Simulation summary

crystal & symmetry & case & method & result \\
\hline
Ta2V3W & R-3m, no. 166 & +2% biaxial strain in the (11-20) plane, other dimensions held & DFT-LDA & elastic strain energy 19.20 meV atom⁻¹; mean in-plane normal stress in the tension-positive convention 9.931 GPa \\
La6TiNbBi10 & P-31m, no. 162 & -1% biaxial strain in the (0001) plane & PET-OMAD-S (machine-learned potential) & elastic strain energy 1.907 meV atom⁻¹; mean in-plane normal stress in the tension-positive convention -1.083 GPa \\
fluorite-type PtAl2 & Fm-3m, no. 225 & +2% uniaxial strain along [111], other dimensions held & MACE-MPA-0 (machine-learned potential) & elastic strain energy 3.680 meV atom⁻¹; stress along the uniaxial loading direction (positive for tension) 3.312 GPa \\
Mg2CoSn & P63/mmc, no. 194 & -0.5% biaxial strain in the (0001) plane & PET-OMat-S (machine-learned potential) & elastic strain energy 0.531 meV atom⁻¹; mean in-plane normal stress in the tension-positive convention -0.936 GPa \\